Computed values

At the r²SCAN+SOC level, a neutral missing lead atom (site 2 of 7) in orthorhombic Pb7S5SeTe (Imm2, No. 44) (28-atom supercell) shows a computed largest energy gap near the Fermi level of 0.301 eV and a computed E_LUMO − E_HOMO of 0.000 eV.
At the r2SCAN level, CdI2-type zirconium ditelluride shows a density of states within about 0.4 eV of the Fermi energy of 0.248 states/eV per atom.
According to r²SCAN+D3(BJ), Ti2VSe6 (C2/m) has a mean atomic volume of 21.9 Å³/atom.
At the r2SCAN level, N substituting for O in SrB2MnO6 (R-3) (1 in 24) shows a total magnetization of the cell of 11 μB and a max. atomic spin moment ms of 2.674 μB.